Calculated properties

r2SCAN predicts that orthorhombic O8PbZr3 (C222) has a density of 5.696 g/cm³, a mean distance to the nearest neighbour of 2.078 Å, a lattice constant a of 5.697 Å, a lattice constant b of 10.94 Å, a lattice constant c of 5.697 Å and a mean distance from Pb to its 6 nearest neighbours of 2.162 Å.
PET-MAD-S 1.6 (machine-learned potential) gives Zr4PdPt3Ge4 (P-43m) a longitudinal speed of sound in a polycrystal of 4.685 km/s, a transverse speed of sound in a polycrystal of 2.295 km/s and an elastic Debye temperature of 284.7 K.
HSE06 gives InGa3P3As (R3m) (-1.5% biaxial strain in the (0001) plane) a strain normal to the (0001) plane of 0.700 %.
mBEEF gives orthorhombic AlGa2In3P6 (C222) (remark: doubtful: it includes the strain energy of another functional's geometry) a formation energy of -0.41 eV per atom.
Experiment gives Sb2SnZn (I-42d) a density of 5.752 g/cm³ (chalcopyrite, X-ray) and a = 6.273, c = 12.546 Å (chalcopyrite, 298 K). r2SCAN predicts that tetragonal Sb2SnZn (I-42d) has a density of 5.626 g/cm³, a mean distance to the nearest neighbour of 2.693 Å, a lattice constant a of 6.311 Å, a lattice constant c of 12.67 Å and a mean distance from Sb to its 4 nearest neighbours of 2.740 Å.
HSE06 gives tetragonal AgRh2Zr (P4/mmm) a calculated band gap of 0.00 eV.
mBEEF predicts that tetragonal Ag4La (I4/mmm) has a formation energy of -0.24 eV per atom.
r2SCAN predicts that TeS (P1) (remark: doubtful: it relaxed to a cell whose proportions differ from the given one's by over 8%) has a lowest optical phonon at the zone centre (negative if imaginary) of 47.66 cm⁻¹, a mean electronic relative permittivity of 9.315 and a long-wavelength refractive index (mean over directions) of 3.052.